hexagonal La₂O₃ in No. 164, (Va_{La} + Ge_{La}) complex, charge -1, spin 1/2, about C1 symmetry, nucleus: La with 7 O at 2.33 to 2.73 Å, 2.59 Å from the atom with the most spin; DD-PBE0 on HSE06 geometries (remark: this charge is never the stable one); atomic spin population (Voronoi partitioning): 0.011 electrons
adsorbate-free W (110) facet, C atom (in CF; bonded to F, and to 4 W of the surface) of reacted CF2 (split into CF (on W) and F (on W)), coverage 0.88 per nm²; PBEsol ΔSCF on r2SCAN+rVV10 geometries (remark: its lab check passed, but had no case like this; other products may be lower); E_B(C 1s) (E_F = 0, calibrated to one experimental line): 284.82 eV
NH₂/H-terminated GaN(101̄0) (one NH₂ per surface Ga, one H per surface N), reaction NH2* + HCOOH → O2CH* + NH3 (surface group's replacement), 0.99 nm² cell; HSE06-D3(BJ)//r2SCAN+rVV10 (remark: the saddle covers only a later part of the step); computed band gap of the thin slab at the transition state (surface states included): 3.58 eV
Co in No. 225, Ag impurity on the (111) surface, unreconstructed, with the B step (close-packed, with a triangular microfacet), on the vicinal (332) surface with terraces 11.3 Å wide, one Ag per 7.3 Å of step; RPBE on rescaled PBEsol geometries (remark: the same calculation in r2SCAN+rVV10 missed its lab check); step binding energy (most stable step site vs. most stable terrace site, positive if the step is favored): 0.28 eV; change in step energy per unit length on moving Ag from the terrace to the step: -37 meV/Å; log10 enrichment factor of the preferred step site over the preferred terrace site from dilute-limit Boltzmann statistics at 25 °C: 4.7; log10 enrichment factor of the preferred step site over the preferred terrace site from dilute-limit Boltzmann statistics at 200 °C: 2.9; log10 enrichment factor of the preferred step site over the preferred terrace site from dilute-limit Boltzmann statistics at 400 °C: 2.1
Ni(CH₂CHCH₂)₂ adspecies on the Al termination of Ni₂Al₃(101̄1); RPBE//rev-vdW-DF2 (remark: the same calculation in rev-vdW-DF2 missed its lab check on binding energies; some starts fell apart, so it may be short-lived); ΔG_ads (harmonic approximation, 200 °C, 10 Pa): -0.87 eV; ΔG_ads (harmonic approximation, 300 °C, 10 Pa): -0.61 eV; ΔG_ads (harmonic approximation, 400 °C, 10 Pa): -0.35 eV
alpha-Al2O3 in R-3c, Ca on Al's site next to Si on Al's site, charge +2, spin 1, about C1 symmetry; r2SCAN on HSE06 geometries; total spin-up minus spin-down population of the Al atoms: -0.03 electrons; total spin-up minus spin-down population of the Ca atoms: 0.03 electrons; total spin-up minus spin-down population of the O atoms: 2.00 electrons; total spin-up minus spin-down population of the Si atoms: 0.00 electrons
amorphous In-Ga-Zn oxide (In:Ga:Zn = 5:1:3), O atom (bonded to 3 In and 1 Zn at 1.94 to 2.29 Å), defect-free, quenched sample 6; LAK on r2SCAN geometries (remark: such values missed their lab check; a learned potential made the glass); nuclear quadrupole coupling constant C_Q of ¹⁷O: 2.35 MHz
isolated Zr adatom at the A-type step (square microfacet) of Ir(111); RPBE (remark: the same calculation in r2SCAN+rVV10 missed its lab check on barriers); E_a for hopping on the upper terrace: 0.371 eV; energy barrier for hops parallel to the step, at its lower edge: 0.588 eV; step-edge crossing barrier for a downward hop, referenced to the adatom at the upper edge: 0.756 eV; step-edge (Ehrlich–Schwoebel) barrier for interlayer hopping, descent saddle minus terrace saddle: 0.562 eV; descent saddle-point energy for the exchange mechanism, relative to the upper-edge adsorption site: 0.708 eV; saddle-point energy for step descent by exchange relative to the terrace-diffusion saddle point: 0.514 eV
low-density a-InGaZnO₄ model with ρ = 4.75 g·cm⁻³, Ga atom (neighbours O at 1.86, 1.89 and 1.90 Å; H at 1.57 Å; nearest metal In at 3.00 Å; 1.57 Å from the defect) at an O vacancy holding one H (charge -1; as H on metal; the missing O was bonded to 2 In, 1 Ga and 1 Zn; nearest metals In at 1.7 Å, Ga at 2.0 Å, In at 2.4 Å, Zn at 2.7 Å and Zn at 3.4 Å); r2SCAN ΔSCF (remark: not checked against measurements; a learned potential made the glass; it may ionize in a larger cell; metals trap two of the electrons, and in HSE06 such forms are almost never as stable as charge +1; without the cell's charged background, about 0.2 eV higher per unit of positive charge); Ga 2p binding energy relative to the average for gallium in the defect-free film: 0.10 eV
a free-standing (100) film of 6 cation layers cut from rutile (P42/mnm) GeO2, 2×2 cell, with 3 HF taken up on each face per 51 Å² cell; LDA on r2SCAN+rVV10 geometries (remark: not checked against measurements); surface energy (mean of both faces, relative to the crystal and free HF at 0 K): -0.2 J/m2; energy with respect to bulk rutile (P42/mnm) and gas-phase HF at 0 K: -56.2 meV per cation; E_ads per HF on the clean slab (negative if exothermic): -1.668 eV
AlN, (Li_{Al} + C_{N}) complex, charge 0, spin 1/2, about Cs symmetry; HSE (remark: this charge is never the stable one); total spin-up minus spin-down population of the Al atoms: 0.15 electrons; total spin-up minus spin-down population of the C atoms: 0.59 electrons; total spin-up minus spin-down population of the Li atoms: 0.00 electrons; total spin-up minus spin-down population of the N atoms: 0.26 electrons
AlP (F-43m) at a substitutional Si doping level of 7.6×10²⁰ cm⁻³ (Al-site dopant fraction x = 3.12%), periodic array of neutral dopants, at the undoped r2SCAN lattice, no spin-orbit coupling; HSE06 on r2SCAN geometries (remark: this method missed its lab check); computed change in E_g with doping (host-like valence edge to host-like conduction edge): -0.043 eV